Calculated properties

At the r²SCAN level, Ce2Li3Se6U (C2/m) shows a number of electrons in occupied 4p states per Se atom of 4.7 and a mean energy of the filled selenium 4p states measured from the valence band edge of -3.19 eV. According to r²SCAN, CeGeOS2 (P2_1/m) has a net spin moment of 0.00 μ_B/atom. According to r²SCAN, M-O4TaTb has a polaron mass for holes of 6.9 mₑ. At the r2SCAN + spin-orbit coupling level, FeNi2 (Pnma) shows an orbital moment μL of Fe for b-axis magnetisation of 0.054 μB and an orbital contribution to the Fe magnetic moment with spins oriented along the a axis of 0.053 μB. At the r2SCAN + spin-orbit coupling level, AuCoNb2 (P4/mmm) shows a magnetocrystalline anisotropy K of 0.67 MJ/m³ and a magnetic anisotropy energy (MAE) of 0.26 meV per magnetic atom. According to r2SCAN+rVV10, AgGaTe2 (R3m) has an rms atomic displacement of silver per Cartesian direction at 298 K of 0.212 angstrom, an rms atomic displacement of gallium per Cartesian direction at 298 K of 0.137 angstrom and an rms atomic displacement of tellurium per Cartesian direction at 298 K of 0.154 angstrom. At the r²SCAN level, the 193Ir Mössbauer effect in IrNiPdRh (P4mm) shows a QS(Ir) of 0.31 mm/s, a Vzz(Ir) of 2.02 ×10²¹ V/m² and an iridium electric field gradient (EFG) asymmetry parameter of 0.00. According to r²SCAN, AuCaSr (Pnma) has a Vzz(Au) of -7.67 ×10²¹ V/m², a gold electric field gradient (EFG) asymmetry parameter of 0.38, a magnitude of e²qQ/h at the Au site of 101 MHz and a highest nuclear quadrupole resonance frequency of gold of 52.0 MHz. At the r²SCAN level, the 189Os Mössbauer effect in OsPdSb2Ti2 (I-42d) shows an osmium isomer shift δIS (rel. to Ir-189 source) of -0.24 mm/s, a quadrupolar coupling constant at the Os nucleus of 0.95 mm/s, a Vzz(Os) of 1.33 ×10²¹ V/m² and an osmium electric field gradient (EFG) asymmetry parameter of 0.00. According to r2SCAN+rVV10 shifted to the HSE06 gap, Cs2NiMoSe4 (Fddd) has an absorption coefficient at 589 nm from direct transitions of 15 per μm. According to r2SCAN+U, As2EuZn2 (P-3m1) has an asymptotic Curie temperature of 17 K. Experimentally, As2EuZn2 (P-3m1) has a Curie-Weiss temperature of 20.4 K (from ESR line intensity, ESR intensity). According to r2SCAN + spin-orbit coupling, Co2InNb2 (Cmmm) has an orbital contribution to the Nb magnetic moment with spins oriented along the a axis of 0.008 μB. At the r²SCAN level, BiO4Ta (I4_1/a) shows a polaron mass for holes of 3.7 mₑ. At the r2SCAN with HSE06 band edges level, a Bi-on-Ba antisite in B4BaBi2O10 (P2_1/c) (in the growth that favours it most) (remark: further charges may be stable) shows an energy of defect formation with the Fermi level at the gap centre of 0.74 eV. According to r2SCAN with HSE06 band edges, Cr on Ge's site in alpha-cristobalite GeO2 (P41212) (in the growth that favours it most) has a formation energy (charge +1, Fermi level at VBM) of -1.26 eV and a formation energy (charge 0, Fermi level at VBM) of 1.17 eV. At the r2SCAN with HSE06 band edges level, Mg on Ga's site in K2LiGaF6 (Fm-3m) (in the growth that favours it most) (remark: further charges may be stable) shows an energy of defect formation with the Fermi level at the gap centre of -1.36 eV. At the r2SCAN + spin-orbit coupling level, FeSn3Y (Amm2) shows an orbital moment μL of Y for b-axis magnetisation of 0.002 μB and an orbital contribution to the Y magnetic moment with spins oriented along the c axis of -0.003 μB. At the r2SCAN+U+rVV10 level, Ag3Br2Cl6Mn (P-1) shows a net spin moment of 0.30 μ_B/atom. At the r²SCAN level, Mn8Nb3Ru (P3m1) shows a convex hull distance ΔE_hull of 49 meV per atom. According to r2SCAN + spin-orbit coupling, holes in Ba2AgSi3 (Fddd) (remark: The undoped crystal's own electrons and holes change the coefficient by 10 μV/K or more up to 10¹⁹ per cm³ at 300 K, up to 10²⁰ at 600 K and up to 10²¹ at 900 K, and the second set's often at heavier doping and lower temperature too. Those values, of which some even have their sign reversed, hang on the gap, and on giving electrons and holes the same relaxation time. r2SCAN usually makes a gap too narrow) has a maximum PF/τ at 900 K of 13 ×10¹⁰ W/(m K² s). According to r2SCAN+rVV10 with HSE06 band edges, 1L-PbI2/1L-arsenene has a conduction band lineup (PbI2 measured from arsenene) of -0.758 eV. According to r2SCAN+rVV10, CS3Y8 (R-3m) has a carbon electric field gradient (EFG) asymmetry parameter of 0.00. According to r2SCAN+U+rVV10, AuCl8Fe2Tl (P-1) has a splitting between the top valence band and the next same-spin band of 0.03 eV. According to r2SCAN+rVV10 with HSE06 band edges, Nd(0001) deposited on GeSb2Te4(0001) (remark: this method failed a lab check: a barrier's change between two metals on one substrate; 4f levels left out) has an n-type SBH of 0.03 eV and a p-type SBH of 0.09 eV. At the r2SCAN + spin-orbit coupling level, Mg3VO4 (P2/c) shows an orbital contribution to the V magnetic moment with spins oriented along [1 0 0.40] of -0.021 μB. According to r²SCAN, the 197Au Mössbauer effect in Ag4AuZn5 (P4/mmm) has a QS(Au) of -0.25 mm/s, a Vzz(Au) of -2.34 ×10²¹ V/m² and a gold electric field gradient (EFG) asymmetry parameter of 0.00. According to r²SCAN, Ca6IrPdSr2 (Fm-3m) has a Vzz(Pd) of 0.00 ×10²¹ V/m². At the r²SCAN level, the 197Au Mössbauer effect in Au2InTm2 (P4/mbm) shows a QS(Au) of 2.10 mm/s, a Vzz(Au) of 17.7 ×10²¹ V/m² and a gold electric field gradient (EFG) asymmetry parameter of 0.85. According to r2SCAN+rVV10, P-3m1 TiS2(0001) on I-42d SiO2(101) has a work of interfacial separation of 0.18 J/m2, a smallest cross-interface atomic separation of 3.03 angstrom and a potential step due to the interface dipole of 0.34 eV. According to r2SCAN+rVV10 with HSE06 band edges, Im-3 IrSb3(110) on Pm-3m RbCaF3(110) has a valence band lineup (IrSb3 measured from RbCaF3) of 5.78 eV and a conduction band lineup (IrSb3 measured from RbCaF3) of -2.25 eV. At the r2SCAN + spin-orbit coupling level, NiPt3 (R-3m) shows an orbital contribution to the Ni magnetic moment with spins oriented along the c axis of 0.041 μB and an orbital contribution to the Ni magnetic moment with spins oriented along the a axis of 0.004 μB. At the r²SCAN level, CeHTe (P6_3/mmc) shows a net spin moment with SOC of 0.99 μB per formula unit.